First-principles data

We ran rVV10 on Mo₅S₃Se₇ in #8 and found that its B0 is 51 GPa.

When Fe₅Co₃PtNi in #99 is calculated with DFT-PBEsol, the B0 is 219 GPa.

When Na₂Pb₂S₃ in #12 is calculated with MACE-MPA-0 (machine-learned potential), the B0 is 25 GPa.

We ran PET-OMat-S (machine-learned potential) on Co₂GaSn₃ in #42 and found that its B0 is 104 GPa.

We ran PET-OMAD-S (machine-learned potential) on In₂GaAlS₆ in #15 and found that its B0 is 31 GPa.

When L12 CrNi₃ is calculated with DFT (r2SCAN), the B0 is 196 GPa.

When TaNb₅Co₇ in #160 is calculated with PET-OMat-S (machine-learned potential), the B0 is 195 GPa.

We ran DFT-PBEsol on MgCdZnSe3 in P3m1 and found that its B0 is 53 GPa.

When Rh2NiPtGe2 in P-4m2 is calculated with PET-OMat-S (machine-learned potential), the B0 is 171 GPa.

We ran PET-OMAD-S (machine-learned potential) on Ca₃LaPt₂Si₂ in #6 and found that its B0 is 59 GPa.

When TiMoAl₄ in #74 is calculated with MACE-MPA-0 (machine-learned potential), the B0 is 138 GPa.

When Ba₃As₂Sb in #189 is calculated with PET-OMAD-S (machine-learned potential), the B0 is 31 GPa.